DFT results

DFT (r2SCAN) gives W3Mo5N8 (space group Cm) (-2% biaxial strain in the (001) plane) a volume of 9.9 Å³ per atom. DFT (PBEsol) predicts that PdTi2ZrSi4 (space group Pm) has a density of states within about 0.2 eV of the Fermi level of 0.646 states/eV per atom.